[GGA-PBE] AuAg5Cl6 (space group R3): crystal density = 4.809 g/cm3, average nearest-neighbor distance = 2.558 Å, unit-cell edge length a = 7.311 Å, lattice parameter c = 21.24 Å, average Ag-site bond length (4 nearest neighbors) = 2.624 Å